DFT results

crystal & space group & functional & γ (r2SCAN) [mJ/(mol K²)] \\
\hline
Ti4CO & I-4m2 & r2SCAN with the coupling to phonons & 10.81 \\
tetragonal N5 Y4 Zr1 & I4/m & r2SCAN with the coupling to phonons & 4.57 \\